Calculations on a neutral S interstitial in Hf4TiS10 in P-3m1 (45-atom cell) with r²SCAN+D3(BJ) yield a largest shift of a host atom of 1.029 Å.
Calculations on a HfWS4(100) slab in P2_1 (11.3 Å film) with PET-MAD-S 1.6 (machine-learned potential) yield a surface energy of 0.7 J/m2.
With DFT-LDA, we obtain for Ru7CoAl8 in Cmmm a density of states within about 0.4 eV of the Fermi level of 0.745 states/eV per atom.
Calculations on a neutral C vacancy (site 1 of 3) in Zr6C5 in C2/m (33-atom cell, C-rich) with r2SCAN meta-GGA yield a formation energy of 2.6 eV.
Calculations on a Cd3Hg2Se5(11-20) slab in R3m (8.6 Å film) with r2SCAN meta-GGA yield an ionization energy of 5.8 eV.
With MVS, we obtain for the (100) surface of BaMgPt2Al in I-4m2 (8.6 Å film) (remark: doubtful) a density of states within about 0.2 eV of the Fermi level of 0.486 states/eV per atom.
Calculations on a Cs3TaO4(100) slab in I-42m (15.3 Å film) with HSE06 hybrid DFT yield an electron affinity of 1.6 eV.
With r²SCAN+D3(BJ)-ATM, we obtain for Mg3Cu2Zn2P4 in P-3m1 a density of states within about 0.4 eV of the Fermi level of 0.048 states/eV per atom.
Calculations on Sr3YZn4 in P4/mmm with HSE06 hybrid DFT yield a calculated band gap of 0.0 eV.
With r2SCAN meta-GGA, we obtain for the V(Mg) (q = 0) defect in MgMo4Ir5 in P4/mmm (40-atom cell, from the pure elements) a formation energy of 2.7 eV.
Calculations on the W(Cu) defect in Cu2ZnSnSe4 in I-42m (1 in 8) with HSE06 hybrid DFT (remark: doubtful: it includes the strain energy of another functional's geometry) yield a substitution energy of 4.1 eV.
Calculations on the Cu(Al) (q = 0) defect (next to 9 Al and 3 Cu) in TiCuAl2 in P1 (36-atom cell) with rev-vdW-DF2 yield a density of states within about 0.4 eV of the Fermi level of 0.669 states/eV per atom.